Simulation summary

crystal; method; remark; thermochemical threshold energy at 0 K [eV]
the gas-phase dissociative electron attachment e⁻ + SiCl3(NHtBu) → SiCl3 + NHtBu⁻; ωB97M-V//ωB97X-D3(BJ); not checked against measurements; 3.82